crystal & space group & system & theory & ²⁷Al C$_{Q}$ [MHz] & EFG asymmetry (V$_{xx}$ − V$_{yy}$)/V$_{zz}$ & ∫(ρ↑ − ρ↓) dV over the atom's Voronoi cell [electrons] & local s-channel spin population (PAW-sphere projection) [electrons] & site-projected net spin of p character (PAW sphere) [electrons] & N$_{d}$↑ − N$_{d}$↓ in the atom's PAW sphere [electrons] \\
\hline
α-Al2O3 & R-3c & Mg on Al's site next to Si on Al's site, charge +1, spin 1/2, about C1 symmetry, nucleus: Al with 6 O at 1.85 to 1.95 Å, 1.94 Å from the atom with the most spin & HSE06 hybrid DFT & 4.28 & 0.51 & -0.005 & -0.002 & -0.004 & -0.001 \\